First-principles data

ordered In<sub>0.5</sub>Al<sub>0.5</sub>P<sub>0.75</sub>As<sub>0.25</sub> in Amm2, No. 38 by DFT-PBEsol → mass density 4.009 g/cm3, mean distance to the closest neighbouring atom 2.434 Å, lattice parameter a 4.037 Å, unit-cell edge length b 8.102 Å, c-axis lattice parameter 11.43 Å, mean distance d<sub>avg</sub> of the 4 nearest atoms from the In site 2.550 Å
KMoS2 in P-1, -2% uniaxial strain along [100] by DFT-PBE → V/N 19.8 Å3/atom
BiInSr in P6<sub>3</sub>/mmc, No. 194 by DFT-PBE → mass density 6.671 g/cm3, mean distance to the closest neighbouring atom 3.384 Å, lattice parameter a 5.555 Å, c-axis lattice parameter 7.664 Å, mean distance d<sub>avg</sub> of the 3 nearest atoms from the In site 3.207 Å
CdO<sub>3</sub>Zn<sub>2</sub> in P3m1, No. 156 by MACE-MPA-0 (machine-learned potential) → V/N 13.8 Å3/atom
ordered In<sub>0.75</sub>Ga<sub>1.25</sub>NAs in P3m1, No. 156, [1-100] axis strained uniaxially by +1.5% by DFT (LDA) → theoretical E<sub>gap</sub> 0.00 eV
ordered Hg<sub>0.75</sub>Zn<sub>0.25</sub>Te in P-4m2, No. 115, ε<sub>biax</sub> = +1.2% in the (001) plane by DFT (LDA) → lattice parameter a 4.531 Å, c-axis lattice parameter 12.52 Å, mass density 7.606 g/cm3, mean distance to the closest neighbouring atom 2.736 Å, shortest bond length from Zn to its first coordination sphere 2.646 Å, first-shell Zn bond distance (max.) 2.646 Å
N<sub>2</sub>ScY in P4/mmm, No. 123 by DFT (LDA) → G<sub>Hill</sub> 148.9 GPa, modulus of elasticity (Hill average) 357.1 GPa, C<sub>11</sub> 392.7 GPa, C<sub>12</sub> 103.2 GPa, C<sub>13</sub> 96.33 GPa, C<sub>33</sub> 406.0 GPa
Li4TeO5 in P-1, -3% biaxial strain in the (010) plane by MACE-MPA-0 (machine-learned potential) → E<sub>strained</sub> − E<sub>unstrained</sub> 10.85 meV per atom, half-trace of the in-plane stress tensor (compression negative) -6.274 GPa
InGaNAs in P3m1 by SevenNet-0 (machine-learned potential) → heat of formation -0.05 eV atom⁻¹
Nb2S3Te in P3m1 by DFT-r2SCAN → electronic DOS in a window of about ±0.2 eV centered on the Fermi energy 0.908 states/eV per atom
MnPtTe<sub>2</sub> in Pmma, No. 51, [100] axis strained uniaxially by +1% by DFT-HSE06 → total magnetic moment per atom 1.01 Bohr magnetons per atom
HfN<sub>6</sub>Zr<sub>5</sub> in C2/m, No. 12, [010] axis strained uniaxially by +0.5% by CHGNet 0.3.0 (machine-learned potential) → V/N 12.2 Å3/atom